{"formula": "TiW2AgAl5", "sg": "Fmm2", "case": "(010) slab, 20.2 Å film", "xc": "r2SCAN+rVV10", "density of states N(E) averaged over approximately E_F ± 0.2 eV [states/eV per atom]": 0.639}